- Sn₂HgS₅ in P2₁/m: r2SCAN+rVV10 mean atomic volume 23 Å³/atom
- Cu₂Pt₄IrRh₂ in Immm: DFT (PBEsol) mean atomic volume 14 Å³/atom
- Sc2GeS in I41/amd: DFT (r2SCAN) phonon-limited resistivity at 300 K along the most conductive direction (r2SCAN) 23.47 uOhm cm, maximum-to-minimum directional resistivity ratio from the r²SCAN functional 1.13, phonon-limited resistivity at 77 K from the Ziman formula (r2SCAN) 2.30 uOhm cm, temperature coefficient of resistivity (TCR) due to electron-phonon scattering at 300 K, calculated with r2SCAN 0.397 % per K, r2SCAN Drude scattering time τ at 300 K 32.3 fs, unscreened plasma frequency ωp from the r²SCAN functional 2.44 eV
- Al₂RuFe in I4/mmm: DFT (r2SCAN) net magnetization 0.0 μ_B/atom
- sodalite-type Al₃Li₄Si₃O₁₂Cl: DFT (r2SCAN) static dielectric constant 5
- MnNiTl₂O₆ in R3: r2SCAN+U crystallographic density Dx 9.18 g/cm³, energy relative to the most stable decomposition products 38 meV/atom
- rubidium auride (RbAu) in Fm3̄m: DFT (r2SCAN) crystallographic density Dx 5.57 g/cm³, energy relative to the most stable decomposition products 82 meV/atom, cohesive energy per atom 2.33 eV/atom; vs measured: RbAu (CsCl type, Pm-3m): density 6.78 g/cm³
- RhIrO4 in P2/c: DFT (r2SCAN) width of the energy window where the principal components of Re ε differ in sign 0.00 eV, chroma C* 7, CIELAB lightness 64, red–green coordinate a* -2, CIELAB yellow-blue coordinate b* 6, lowest of the three principal plasma energies 0.98 eV